Calculated properties

Formula; Case; Functional; Remark; Energy relative to the lowest-energy form with site symmetry 1 [eV]; Mean bond distance between the selenium atom and its first neighbours [Å]; Smallest first-neighbour distance around selenium [Å]; Longest Se nearest-neighbor bond length [Å]; Se displacement from the substitutional site [Å]
heavily selenium-doped In2O3 (Ia-3) with 6.25% indium-site substitution (1.9×10²¹ cm⁻³); periodic array of neutral dopants, site beside 6 O, at the undoped r2SCAN lattice, lowest competing form, site symmetry 2; DFT (r2SCAN); not checked against measurements; 0.26; 2.141; 1.805; 2.388; 0.15